DFT results

## Be17Ca12O29 in F-43m, cubic, T = 600 K
r2SCAN meta-GGA results
cubic forces at classical thermal displacements percent of harmonic: 21
four phonon percent of heat carrying phonons scattering: 6
tunnelling percent of conductivity: 30

## TiNa2O3 in C2/c, monoclinic, hole carriers
r2SCAN+SOC results
highest power factor over relaxation time (300 K): 16 ×10¹⁰ W/(m K² s)
highest power factor over relaxation time (600 K): 27 ×10¹⁰ W/(m K² s)
highest power factor over relaxation time (900 K): 29 ×10¹⁰ W/(m K² s)